r2SCAN+rVV10 and r2SCAN gives vanadium(V) oxide (No. 63) a conduction-band Fröhlich electron–phonon coupling constant of 3.57, a polaron binding energy for electrons of 315 meV, a polaron-renormalized electron effective mass of 9.9 m_0 and an averaged LO-phonon energy ELO of 86 meV. DFT (r2SCAN) gives Cu3NbSe3S (No. 160) a root-mean-square displacement of sulfur along the c axis at 298 K of 0.091 Å and an rms displacement of S perpendicular to c at 298 K of 0.104 Å. DFT (r2SCAN) gives CaZrSi2O7 (No. 5) (remark: signs depend on the cell's orientation) a piezoelectric matrix element e14 (stress-charge form) of 0.59 C/m², a piezoelectric matrix element e16 (stress-charge form) of 0.43 C/m², a piezoelectric matrix element e21 (stress-charge form) of 0.05 C/m², a piezoelectric matrix element e22 (stress-charge form) of -0.12 C/m², a piezoelectric matrix element e23 (stress-charge form) of -0.25 C/m² and a piezoelectric matrix element e25 (stress-charge form) of 0.07 C/m². r2SCAN + spin-orbit coupling gives holes in ordered MgSe0.75S0.25 (No. 160) a maximum PF/τ at 300 K of 6.7 ×10¹⁰ W/(m K² s), a maximum PF/τ at 600 K of 20 ×10¹⁰ W/(m K² s) and a maximum PF/τ at 900 K of 37 ×10¹⁰ W/(m K² s).